Calculated properties

With r2SCAN+rVV10, we obtain for the (001) surface of β (C2/m) Ga2O3 (Δμ(H2O) = -1.5 eV vs. the isolated molecule at 0 K, lowest surface-energy termination found) (remark: this method missed its lab check) an excess surface energy of 1.18 J m⁻².